First-principles data

Formula; Space group; Case; Functional; Remark; E_surf [J/m^2]
(101) CrNaP2S6 surface; P2_1/c; -; DFT-r2SCAN; perhaps lowered by a distortion; 0.15
(011) ReTiCa2O6 surface; P2_1/c; -; DFT-r2SCAN; -; 1.46
(310) Ag4Ti surface; I4/m; -; DFT-r2SCAN; -; 1.35
(311) CoFeB surface; Fmmm; -; DFT-PBEsol; -; 2.95
LaCoNiIr3; P-6m2; (20-21) surface; DFT-r2SCAN; -; 2.08
(001) Fe4LaCa3Si4 surface; P4mm; -; DFT-r2SCAN; -; 0.47
(11-4) TiHfLa3LiO9 surface; P-1; -; DFT-r2SCAN; -; 1.18
(010) Pt2Ni13 surface; P-1; -; DFT-r2SCAN; -; 2.09
Th2Fe3Pd15; P4/mmm; (001) surface; DFT-r2SCAN; -; 1.65
SrTcO3; Pnma; (010) surface; DFT-r2SCAN; -; 1.39
MnO; F-43m; (112) surface; r2SCAN+U; -; 1.13
CaNiPd2; P4/mmm; (212) surface; DFT-PBEsol; -; 0.99
SrI2; Pbca; (110) surface; r2SCAN+rVV10; -; 0.31
(01-13) Fe8Nb3Zr surface; P3m1; -; DFT-r2SCAN; -; 2.59
(101) MnTa surface; P4/nmm; -; DFT-r2SCAN; -; 2.49
Fe9BeAl17; I4mm; (001) surface; DFT-r2SCAN; -; 1.44
(116) Ga3Ru4Cr surface; I4/mmm; -; DFT-PBEsol; -; 2.37
(0001) VNb3Se8 surface; R3m; -; r2SCAN+rVV10; -; 0.18
(10-10) Bi4In3ZnLi surface; P3m1; -; r2SCAN+rVV10; -; 0.39
(101) Sn2YbPb3S8 surface; P1; -; r2SCAN+rVV10; perhaps lowered by a distortion; 0.40
(110) AlPt2Mn2 surface; I4/mmm; -; DFT-r2SCAN; -; 1.53
(11-23) rhombohedral perovskite CsGeBr3 surface; -; -; r2SCAN+rVV10; -; 0.24
(11-20) GaMn4Sb surface; P-6m2; -; DFT-r2SCAN; -; 0.88
(100) GaCu3Te4 surface; I-42m; -; r2SCAN+rVV10; -; 0.59